According to DFT-r2SCAN, Ag2HgGeSe4 (Pmn21) has a distance from mercury to the furthest atom in its first coordination sphere of 2.726 Å. At the DFT-HSE06 level, Cd2FeHgTe4 (Pmm2) (+2.25% uniaxial strain along [010]) shows a distance from mercury to the furthest atom in its first coordination sphere of 2.854 Å and an average transverse strain of -0.740 %. According to DFT-r2SCAN, Cd2Hg3S2Te3 (No. 44) (pressure: 6 GPa) has a distance from mercury to the furthest atom in its first coordination sphere of 3.046 Å and a (V − V0)/V0 of -8.512 %. According to DFT-r2SCAN, SrMg2Hg6 (No. 71) (ε_biax = +2.4% in the (001) plane) has a distance from mercury to the furthest atom in its first coordination sphere of 3.966 Å and a perpendicular strain ε⊥ along the (001) normal of -1.903 %. At the r2SCAN+rVV10 level, HgCN2 (mercury(II) cyanamide) (No. 14) (ε_biax = -1.5% in the (001) plane) shows a distance from mercury to the furthest atom in its first coordination sphere of 2.115 Å. At the r2SCAN+rVV10 level, HgSnS (No. 63) shows a distance from mercury to the furthest atom in its first coordination sphere of 2.929 Å. According to DFT-HSE06, AgAu3Hg4S4 (No. 2) (ε_biax = +3% in the (100) plane) has a distance from mercury to the furthest atom in its first coordination sphere of 2.626 Å and a perpendicular strain ε⊥ along the (100) normal of -2.004 %. According to DFT-r2SCAN, Cu2HgSnSTe3 (No. 8) (ε_[010] = +1%, uniaxial) has a distance from mercury to the furthest atom in its first coordination sphere of 2.840 Å and an average transverse strain of -0.300 %. According to DFT-r2SCAN, Cd2HgZnS4 (No. 6) (ε_biax = +3% in the (001) plane) has a distance from mercury to the furthest atom in its first coordination sphere of 2.586 Å and a perpendicular strain ε⊥ along the (001) normal of -3.164 %. According to HSE06+D3, HgGaCl4 (No. 2) (ε_[100] = -1.2%, uniaxial) has a distance from mercury to the furthest atom in its first coordination sphere of 2.574 Å and an average transverse strain of 0.270 %. At the DFT-HSE06 level, Cu4Hg2SiGeS4Se4 (No. 1) (ε_biax = -1.6% in the (010) plane) shows a distance from mercury to the furthest atom in its first coordination sphere of 2.659 Å and a perpendicular strain ε⊥ along the (010) normal of 1.180 %. At the DFT-r2SCAN level, Zn2HgTe3 (No. 1) (ε_[001] = -2.4%, uniaxial) shows a distance from mercury to the furthest atom in its first coordination sphere of 3.249 Å and an average transverse strain of 0.917 %. According to HSE06+D3, C12H10Cl2HgN2O4 (No. 2) (ε_biax = -4.5% in the (001) plane) has a distance from mercury to the furthest atom in its first coordination sphere of 2.919 Å. According to DFT-PBEsol, CdHg7Te8 (No. 12) (pressure: 0.5 GPa) has a distance from mercury to the furthest atom in its first coordination sphere of 3.032 Å and a (V − V0)/V0 of -0.841 %. According to DFT-r2SCAN, Hg5STe4 (Imm2) (+1% biaxial strain in the (010) plane) has a distance from mercury to the furthest atom in its first coordination sphere of 2.880 Å and a perpendicular strain ε⊥ along the (010) normal of -0.876 %. According to DFT-r2SCAN, Hf3CdHg2Ga6 (No. 12) (pressure: 6 GPa) has a distance from mercury to the furthest atom in its first coordination sphere of 2.967 Å and a (V − V0)/V0 of -4.791 %. At the DFT-HSE06 level, Cd3HgS4 (No. 38) (ε_biax = +0.75% in the (010) plane) shows a distance from mercury to the furthest atom in its first coordination sphere of 2.628 Å and a perpendicular strain ε⊥ along the (010) normal of -0.904 %. According to DFT-PBEsol, HgN2 (No. 12) (pressure: 0.5 GPa) has a distance from mercury to the furthest atom in its first coordination sphere of 3.592 Å and a (V − V0)/V0 of -11.83 %. At the DFT-r2SCAN level, Hg5Se3Te2 (Imm2) shows a distance from mercury to the furthest atom in its first coordination sphere of 2.862 Å. According to DFT-PBEsol, Cs2HgSe2 (No. 12) (ε_biax = +1.2% in the (001) plane) has a distance from mercury to the furthest atom in its first coordination sphere of 2.434 Å and a perpendicular strain ε⊥ along the (001) normal of -0.924 %. At the DFT-r2SCAN level, HgTl2PbBr4 (No. 12) (ε_biax = -1.5% in the (100) plane) shows a distance from mercury to the furthest atom in its first coordination sphere of 3.829 Å and a perpendicular strain ε⊥ along the (100) normal of 2.430 %. According to DFT-PBEsol, MnHgF2 (No. 12) (ε_biax = +2% in the (001) plane) has a distance from mercury to the furthest atom in its first coordination sphere of 3.521 Å and a perpendicular strain ε⊥ along the (001) normal of -3.084 %. According to DFT-HSE06, Cd4ZnHgSe5Te (No. 8) (ε_[001] = -1.5%, uniaxial) has a distance from mercury to the furthest atom in its first coordination sphere of 2.774 Å and an average transverse strain of 0.544 %.